| Crystal | Case | Method | Remark | Result |
|---|---|---|---|---|
| amorphous GaZnO_x (Ga/Zn = 1/1) | Ga atom (bonded to 5 O; 3.86 Å from the defect) at an O vacancy (charge 0; the missing O was bonded to 1 Ga and 3 Zn; nearest metals Zn at 1.4 Å, Zn at 1.8 Å, Zn at 2.1 Å, Ga at 2.2 Å and Ga at 3.5 Å) | LAK on r²SCAN geometries | such values missed their lab check; a learned potential made the glass | nuclear quadrupole coupling constant C_Q of ⁷¹Ga -22.2 MHz |
| amorphous GaZnO_x (Ga/Zn = 2/1) | Ga atom (bonded to 4 O; 3.96 Å from the defect) at an O vacancy holding one H (charge +1; as H on metal; the missing O was bonded to 2 Ga and 1 Zn; nearest metals Ga at 2.1 Å, Zn at 2.4 Å, Ga at 2.5 Å, Ga at 2.6 Å and Zn at 3.2 Å) | DFT (r2SCAN) | such values missed their lab check; a learned potential made the glass | nuclear quadrupole coupling constant C_Q of ⁷¹Ga 9.2 MHz; electric-field-gradient (EFG) asymmetry η 0.55 |
| amorphous InGaO_x (In/Ga = 1/5) | Ga atom (bonded to 4 O; 3.88 Å from the defect) at interstitial H (charge -1; as H on metal; nearest metals Ga at 1.5 Å, Ga at 2.6 Å, Ga at 2.7 Å, In at 2.8 Å and Ga at 3.1 Å) | HSE06 on r²SCAN geometries | such values missed their lab check; a learned potential made the glass; usually not the lowest form at this charge; includes a lasting rearrangement of the glass | nuclear quadrupole coupling constant C_Q of ⁷¹Ga -17.5 MHz |
| amorphous oxide with a metal composition of In:Ga:Zn = 2:3:1 | Ga atom (bonded to 5 O; 3.98 Å from the defect) at an O vacancy (charge +2; the missing O was bonded to 1 In, 1 Ga and 1 Zn; nearest metals Zn at 2.3 Å, In at 2.4 Å, Ga at 2.6 Å, In at 3.0 Å and In at 3.2 Å) | DFT (r2SCAN) | such values missed their lab check; a learned potential made the glass; includes a lasting rearrangement of the glass | nuclear quadrupole coupling constant C_Q of ⁷¹Ga 9.3 MHz; electric-field-gradient (EFG) asymmetry η 0.40 |
| amorphous oxide with a metal composition of In:Ga:Zn = 5:1:6 | Ga atom (bonded to 4 O; 1.76 Å from the defect) at an O vacancy (charge +2; the missing O was bonded to 2 In and 1 Ga; nearest metals Ga at 1.8 Å, In at 2.4 Å, In at 2.6 Å, Zn at 3.2 Å and In at 3.5 Å) | LAK on r²SCAN geometries | such values missed their lab check; a learned potential made the glass | nuclear quadrupole coupling constant C_Q of ⁷¹Ga -14.6 MHz |
| amorphous oxide with a metal composition of In:Ga:Zn = 1:4:1 | Ga atom (bonded to 4 O; 3.77 Å from the defect) at an O vacancy (charge 0; the missing O was bonded to 1 In, 2 Ga and 1 Zn; nearest metals Ga at 1.5 Å, Zn at 1.7 Å, Ga at 2.3 Å, In at 2.3 Å and Ga at 3.5 Å) | LAK on r²SCAN geometries | such values missed their lab check; a learned potential made the glass | nuclear quadrupole coupling constant C_Q of ⁷¹Ga -15.7 MHz |
| amorphous In-Ga oxide (In:Ga = 1:2) | Ga atom (with a share of the trapped electrons; neighbours O at 1.86, 1.89 and 1.91 Å; nearest metal Ga at 2.67 Å; 1.63 Å from the defect) at an O vacancy (charge 0; the missing O was bonded to 3 Ga; nearest metals Ga at 1.6 Å, Ga at 1.7 Å, Ga at 2.3 Å, Ga at 2.9 Å and Ga at 3.1 Å) | DFT (r2SCAN) | such values missed their lab check; a learned potential made the glass | nuclear quadrupole coupling constant C_Q of ⁷¹Ga -11.3 MHz; electric-field-gradient (EFG) asymmetry η 0.54 |
| amorphous InGaZnO4 of low density (5.24 g/cm³) | Ga atom (bonded to 5 O; 3.87 Å from the defect) at an O vacancy with one H 2.5 Å away (charge -1; as H on metal; the missing O was bonded to 2 In and 2 Zn; the metals nearest to the vacant site are In at 1.7 Å, Zn at 1.8 Å, In at 2.1 Å, Zn at 2.3 Å and Ga at 3.4 Å) | DFT (r2SCAN) | such values missed their lab check; a learned potential made the glass; it may ionize in a larger cell; metals trap two of the electrons, and in HSE06 such forms are almost never as stable as charge +1 | nuclear quadrupole coupling constant C_Q of ⁷¹Ga -17.8 MHz; electric-field-gradient (EFG) asymmetry η 0.83 |
| amorphous oxide with a metal composition of In:Ga:Zn = 1:3:6 | Ga atom (bonded to 5 O; to 4 O without the defect; 3.46 Å from the defect) at interstitial H (charge -1; as H on metal; nearest metals Zn at 1.7 Å, Zn at 1.9 Å, Zn at 2.0 Å, Zn at 3.1 Å and Zn at 3.4 Å) | HSE06 on r²SCAN geometries | such values missed their lab check; a learned potential made the glass; usually not the lowest form at this charge; includes a lasting rearrangement of the glass | nuclear quadrupole coupling constant C_Q of ⁷¹Ga -14.7 MHz |
| amorphous GaZnO_x (Ga/Zn = 5/1) | Ga atom (bonded to 5 O; 3.83 Å from the defect) at interstitial H (charge +1; as a hydroxyl; nearest metals Ga at 2.3 Å, Ga at 2.5 Å, Zn at 2.6 Å, Ga at 2.6 Å and Zn at 3.1 Å) | LAK on r²SCAN geometries | such values missed their lab check; a learned potential made the glass | nuclear quadrupole coupling constant C_Q of ⁷¹Ga -11.3 MHz |
| amorphous oxide with a metal composition of In:Ga:Zn = 2:1:3 | Ga atom (bonded to 5 O; 3.07 Å from the defect) at interstitial H (charge +1; as a hydroxyl; nearest metals Zn at 2.6 Å, Ga at 2.8 Å, In at 2.8 Å, In at 2.8 Å and Ga at 2.9 Å) | DFT (r2SCAN) | such values missed their lab check; a learned potential made the glass; includes a lasting rearrangement of the glass | nuclear quadrupole coupling constant C_Q of ⁷¹Ga -4.0 MHz; electric-field-gradient (EFG) asymmetry η 0.40 |
| amorphous InGaO_x (In/Ga = 3/1) | Ga atom (bonded to 5 O; 2.45 Å from the defect) at an O vacancy holding one H (charge +1; as H on metal; the missing O was bonded to 3 In and 1 Ga; nearest metals In at 2.1 Å, In at 2.1 Å, Ga at 2.4 Å, In at 2.6 Å and In at 3.6 Å) | HSE06 on r²SCAN geometries | such values missed their lab check; a learned potential made the glass | nuclear quadrupole coupling constant C_Q of ⁷¹Ga 39.0 MHz |
| a-Ga2O3 | Ga atom (neighbours O at 1.85, 1.87, 2.00 and 2.30 Å; H at 1.58 Å; nearest metal Ga at 3.00 Å; 1.58 Å from the defect) at an O vacancy holding two H (charge 0; as two H on metals; the missing O was bonded to 3 Ga; nearest metals Ga at 1.8 Å, Ga at 1.9 Å, Ga at 2.0 Å, Ga at 2.8 Å and Ga at 3.2 Å) | HSE06 on r²SCAN geometries | such values missed their lab check; a learned potential made the glass | nuclear quadrupole coupling constant C_Q of ⁷¹Ga 39.4 MHz; electric-field-gradient (EFG) asymmetry η 0.49 |
| amorphous InGaO_x (In/Ga = 2/1) | Ga atom (bonded to 5 O; 3.90 Å from the defect) at an O vacancy holding one H (charge -1; as H on metal; the missing O was bonded to 2 In and 1 Ga; nearest metals Ga at 1.9 Å, In at 2.1 Å, In at 2.3 Å, In at 3.2 Å and Ga at 3.3 Å) | DFT (r2SCAN) | such values missed their lab check; a learned potential made the glass; metals trap two of the electrons, and in HSE06 such forms are almost never as stable as charge +1 | nuclear quadrupole coupling constant C_Q of ⁷¹Ga -11.9 MHz; electric-field-gradient (EFG) asymmetry η 0.88 |
| amorphous InGaO_x (In/Ga = 1/1) | Ga atom (bonded to 4 O at 1.78 to 1.88 Å), quenched structure 8, no defects | HSE06 on r²SCAN geometries | such values missed their lab check; a learned potential made the glass | nuclear quadrupole coupling constant C_Q of ⁷¹Ga -12.3 MHz |
| amorphous In-Ga-Zn oxide (In:Ga:Zn = 1:2:1) | Ga atom (bonded to 5 O; 2.60 Å from the defect) at an O vacancy (charge +2; the missing O was bonded to 1 In and 3 Ga; nearest metals In at 2.0 Å, Ga at 2.3 Å, Ga at 2.3 Å, Ga at 2.6 Å and Ga at 3.4 Å) | HSE06 on r²SCAN geometries | such values missed their lab check; a learned potential made the glass; includes a lasting rearrangement of the glass | nuclear quadrupole coupling constant C_Q of ⁷¹Ga 19.6 MHz |